With DFT-r2SCAN, we obtain for InIr2Ta (P4/mmm) a theoretical band gap including spin-orbit coupling of 0.00 eV.